First-principles data

tetragonal Pt3Ni2Au (space group P4/mmm), at 2.5 GPa
functional: PBEsol
calculated band-gap energy: 0.0 eV

Ni2B (space group I4/mcm), -1.2% uniaxial strain along [001]
functional: r²SCAN
calculated band-gap energy: 0.0 eV
measured: unstrained Ni2B (I4/mcm): band gap = 0 eV (metallic, no gap)